{"formula": "Si-N bond breaking by aqueous NH₄⁺/HF₂⁻ etchant in the Si nitride model cluster Si(NHSiH₃)₂F-NHSiH₃", "case": "3 further explicit waters, etchant at 1 mol/L, its parts already together, associative path", "xc": "B3LYP-D4/C-PCM", "remark": "this method missed its lab check; ωB97M-V's Si-N barriers are far below those from measured etch rates", "Gibbs free energy rise ΔG (25 °C, between the two barrier-defining points of ωB97M-V) [kJ mol⁻¹]": 55.7}
{"formula": "reaction of Ge(OH)₃-NHGe(OH)₃ (a model cluster for the oxidized germanium nitride surface) with H₂O₂ in water that breaks the Ge–N bond without O–O cleavage", "case": "3 further explicit waters, etchant at 1 mol/L, associative path", "xc": "B3LYP-D4/C-PCM", "remark": "this method missed its lab check", "Gibbs free energy rise ΔG (25 °C, between the two barrier-defining points of ωB97M-V) [kJ mol⁻¹]": 46.0}
{"formula": "the aqueous cleavage of the Si-N bond of Si(OH)3-NH2 (a cluster model of silicon nitride) by H3PO4", "case": "3 further explicit waters, etchant at 1 mol/L, associative path", "xc": "B3LYP-D4/C-PCM", "remark": "this method missed its lab check; ωB97M-V's Si-N barriers are far below those from measured etch rates", "Gibbs free energy rise ΔG (25 °C, between the two barrier-defining points of ωB97M-V) [kJ mol⁻¹]": 18.1}
{"formula": "reaction of H₃O⁺(aq) with the low-k SiOCH model cluster SiF₃-CH₃ that hydrolyzes the Si–C bond", "case": "1 further explicit water, etchant at 1 mol/L, associative path", "xc": "B3LYP-D4/C-PCM", "remark": "this method missed its lab check; with so few waters the separated reactants lie too high, so the etchant seems too reactive", "Gibbs free energy rise ΔG (25 °C, between the two barrier-defining points of ωB97M-V) [kJ mol⁻¹]": 216.5}
{"formula": "Si–O bond cleavage in Si(OSiH₃)₂(OH)-OSiH₃ (a cluster model of SiO₂) by NH₃ in aqueous solution", "case": "3 further explicit waters, etchant at 1 mol/L, associative path", "xc": "B3LYP-D4/C-PCM", "remark": "this method missed its lab check", "Gibbs free energy rise ΔG (25 °C, between the two barrier-defining points of ωB97M-V) [kJ mol⁻¹]": 126.7}
{"formula": "the aqueous cleavage of the Ge-Si bond of GeH(GeH3)(SiH3)-SiH3 (a cluster model of SiGe) by F⁻", "case": "3 further explicit waters, etchant at 1 mol/L, direct path with no adduct", "xc": "B3LYP-D4/C-PCM", "remark": "this method missed its lab check; ωB97M-V's barriers for Ge and SiGe are far above those from measured etch rates", "Gibbs free energy rise ΔG (25 °C, between the two barrier-defining points of ωB97M-V) [kJ mol⁻¹]": 186.3}
{"formula": "splitting of the silicon–hydrogen bond of Si(GeH₃)F₂–H (a cluster mimicking SiGe) by solvent water", "case": "3 further explicit waters, in pure water, associative path", "xc": "B3LYP-D4/C-PCM", "remark": "this method missed its lab check", "Gibbs free energy rise ΔG (25 °C, between the two barrier-defining points of ωB97M-V) [kJ mol⁻¹]": 70.8}
{"formula": "Ga(OH)₂(H₂O)-OGa(OH)₂(H₂O) + 2 HF reaction (aqueous, Ga-O cleavage, Ga₂O₃ cluster model)", "case": "3 further explicit waters, etchant at 1 mol/L, its parts already together, a path on which the metal first binds the new group", "xc": "B3LYP-D4/C-PCM", "remark": "this method missed its lab check; the metal has fewer neighbors than in many solids, so may react far more easily than its film; the metal may hold too few waters; ωB97M-V's barriers on metals are below measured ones; forms with a further bridge, which can be much lower, were left out", "Gibbs free energy rise ΔG (25 °C, between the two barrier-defining points of ωB97M-V) [kJ mol⁻¹]": 44.1}
{"formula": "neutral aqueous hydrolysis of Al(OH)₂(H₂O)–SbH₂ (a cluster mimicking AlSb) at the Al–Sb bond", "case": "3 further explicit waters, in pure water, hydrolysis", "xc": "B3LYP-D4/C-PCM", "remark": "this method missed its lab check; the metal has fewer neighbors than in many solids, so may react far more easily than its film; the metal may hold too few waters; ωB97M-V's barriers on metals are below measured ones", "Gibbs free energy rise ΔG (25 °C, between the two barrier-defining points of ωB97M-V) [kJ mol⁻¹]": 38.0}
{"formula": "aqueous cleavage of the Si-O bond of Si(C3H7)(OH)2-OSiH3 (a cluster model of a low-k film or a silane's monolayer) by HF with H3O⁺", "case": "3 further explicit waters, etchant at 1 mol/L, its parts already together, associative path", "xc": "B3LYP-D4/C-PCM", "remark": "this method missed its lab check", "Gibbs free energy rise ΔG (25 °C, between the two barrier-defining points of ωB97M-V) [kJ mol⁻¹]": 70.9}
{"formula": "aqueous cleavage of the Si-B bond of SiH2(OH)-BH3⁻ (a cluster model of boron-doped silicon) by F⁻", "case": "3 further explicit waters, etchant at 1 mol/L, direct path with no adduct", "xc": "B3LYP-D4/C-PCM", "remark": "this method missed its lab check; continuum solvation is poor at so high a charge", "Gibbs free energy rise ΔG (25 °C, between the two barrier-defining points of ωB97M-V) [kJ mol⁻¹]": 144.1}
{"formula": "splitting of the Si–O linkage of Si(NH₂)₂(OH)-OSiH₃ (a molecular model of silicon oxynitride) by HF acting with the H₃O⁺ cation in aqueous media", "case": "3 further explicit waters, etchant at 1 mol/L, its parts already together, associative path", "xc": "B3LYP-D4/C-PCM", "remark": "this method missed its lab check; probably overstates the barrier, as another protonated group would leave first", "Gibbs free energy rise ΔG (25 °C, between the two barrier-defining points of ωB97M-V) [kJ mol⁻¹]": 36.3}
{"formula": "Si-N bond breaking by HF₂⁻(aq) in SiCN modeled as a Si(NH₂)₃-NHCH₃ cluster", "case": "3 further explicit waters, etchant at 1 mol/L, associative path", "xc": "B3LYP-D4/C-PCM", "remark": "this method missed its lab check; ωB97M-V's Si-N barriers are far below those from measured etch rates", "Gibbs free energy rise ΔG (25 °C, between the two barrier-defining points of ωB97M-V) [kJ mol⁻¹]": 27.4}
{"formula": "aqueous cleavage of the Si-N bond of Si(OH)2-NH in the ring Si(OH)2NH(SiH2NH) (a cluster model of silicon nitride) by water", "case": "3 further explicit waters, in pure water, associative path", "xc": "B3LYP-D4/C-PCM", "remark": "this method missed its lab check; ωB97M-V's Si-N barriers are far below those from measured etch rates", "Gibbs free energy rise ΔG (25 °C, between the two barrier-defining points of ωB97M-V) [kJ mol⁻¹]": 38.6}
{"formula": "aqueous oxidation of the Si-Si bond of SiH2(OH)-SiH2PH2 (a cluster model of phosphorus-doped silicon) by H2O2", "case": "3 further explicit waters, etchant at 1 mol/L, multistep oxidation", "xc": "B3LYP-D4/C-PCM", "remark": "this method missed its lab check", "Gibbs free energy rise ΔG (25 °C, between the two barrier-defining points of ωB97M-V) [kJ mol⁻¹]": 80.3}
{"formula": "the aqueous cleavage of the Ge-O bond of GeF3-OGe(OH)3 (a cluster model of GeO2) by H3PO4", "case": "3 further explicit waters, etchant at 1 mol/L, associative path", "xc": "B3LYP-D4/C-PCM", "remark": "this method missed its lab check", "Gibbs free energy rise ΔG (25 °C, between the two barrier-defining points of ωB97M-V) [kJ mol⁻¹]": 48.8}
{"formula": "germanium–hydrogen bond scission in Ge(OH)₃-H on reaction with OH⁻ under aqueous conditions", "case": "3 further explicit waters, etchant at 1 mol/L, associative path", "xc": "B3LYP-D4/C-PCM", "remark": "this method missed its lab check; ωB97M-V's barriers for Ge and SiGe are far above those from measured etch rates", "Gibbs free energy rise ΔG (25 °C, between the two barrier-defining points of ωB97M-V) [kJ mol⁻¹]": 108.9}
{"formula": "Al–O bond cleavage in Al(OH)₂(H₂O)-OAl(OH)₂(H₂O) (a cluster model of Al₂O₃) by HCl in aqueous solution", "case": "3 further explicit waters, etchant at 1 mol/L, its parts already together, a path on which the metal first binds the new group", "xc": "B3LYP-D4/C-PCM", "remark": "this method missed its lab check; the metal has fewer neighbors than in many solids, so may react far more easily than its film; the metal may hold too few waters; ωB97M-V's barriers on metals are below measured ones; forms with a further bridge, which can be much lower, were left out", "Gibbs free energy rise ΔG (25 °C, between the two barrier-defining points of ωB97M-V) [kJ mol⁻¹]": 55.3}
{"formula": "aqueous In-O scission with Cl⁻ as the etching species (In(OH)₂(H₂O)-OIn(OH)₂(H₂O) cluster for In₂O₃)", "case": "3 further explicit waters, etchant at 1 mol/L, a path on which the metal first binds the new group", "xc": "B3LYP-D4/C-PCM", "remark": "this method missed its lab check; the metal has fewer neighbors than in many solids, so may react far more easily than its film; the metal may hold too few waters; ωB97M-V's barriers on metals are below measured ones; forms with a further bridge, which can be much lower, were left out", "Gibbs free energy rise ΔG (25 °C, between the two barrier-defining points of ωB97M-V) [kJ mol⁻¹]": 37.3}
{"formula": "aqueous cleavage of the Ga-O bond of [Ga(OH)3-OSi(OH)3]⁻ (a cluster model of a silicate of Ga) by H2O2 (keeping its O-O bond)", "case": "3 further explicit waters, etchant at 1 mol/L, a path on which the metal first binds the new group", "xc": "B3LYP-D4/C-PCM", "remark": "this method missed its lab check; the metal has fewer neighbors than in many solids, so may react far more easily than its film; the metal may hold too few waters; ωB97M-V's barriers on metals are below measured ones; forms with a further bridge, which can be much lower, were left out", "Gibbs free energy rise ΔG (25 °C, between the two barrier-defining points of ωB97M-V) [kJ mol⁻¹]": 62.7}
{"formula": "the aqueous cleavage of the Si-N bond of Si(NHSiH3)3-NH2 (a cluster model of silicon nitride) by H3PO4", "case": "3 further explicit waters, etchant at 1 mol/L, associative path", "xc": "B3LYP-D4/C-PCM", "remark": "this method missed its lab check; ωB97M-V's Si-N barriers are far below those from measured etch rates", "Gibbs free energy rise ΔG (25 °C, between the two barrier-defining points of ωB97M-V) [kJ mol⁻¹]": 12.8}
{"formula": "aqueous oxidation of the Si-Si bond of SiH-Si under the dimer of a nine-atom cage cut from Si(100) and capped with H (a cluster model of silicon) by peracetic acid", "case": "3 further explicit waters, etchant at 1 mol/L, one-step oxidation", "xc": "B3LYP-D4/C-PCM", "remark": "this method missed its lab check", "Gibbs free energy rise ΔG (25 °C, between the two barrier-defining points of ωB97M-V) [kJ mol⁻¹]": 108.2}
{"formula": "aqueous cleavage of the Ge-N bond of Ge(OH)3-NHGeH3 (a cluster model of germanium oxynitride) by F⁻", "case": "3 further explicit waters, etchant at 1 mol/L, associative path", "xc": "B3LYP-D4/C-PCM", "remark": "this method missed its lab check", "Gibbs free energy rise ΔG (25 °C, between the two barrier-defining points of ωB97M-V) [kJ mol⁻¹]": 51.0}
{"formula": "the aqueous cleavage of the Si-O bond of Si(OSiH3)3-OH (a cluster model of SiO2) by H3PO4 with H3O⁺", "case": "3 further explicit waters, etchant at 1 mol/L, its parts already together, associative path", "xc": "B3LYP-D4/C-PCM", "remark": "this method missed its lab check", "Gibbs free energy rise ΔG (25 °C, between the two barrier-defining points of ωB97M-V) [kJ mol⁻¹]": 63.6}